When F_O in amorphous In-Ga-Zn-O (In:Ga:Zn = 5:1:3) (O site, original bond lengths 1.79 Å (Ga), 1.88 Å (Zn), 2.10 Å (In)) is calculated with HSE06 (relaxed in HSE06) (remark: a learned potential made the glass; not checked against measurements; one site in one model), the Fermi level, counted upwards from the conduction band minimum, at which the ion takes two electrons and parts into a neutral O vacancy and a distant ion (charge +1) is 0.64 eV.